First-principles data

- CoSn intermetallic (space group P6/mmm, No. 191), slip by 1/3[2-1-10] on the (01-10) plane, glide plane in the 1.51 Å interlayer gap: PBEsol on r²SCAN geometries (remark: not checked against measurements) γus (normal relaxation only) 1392 mJ/m²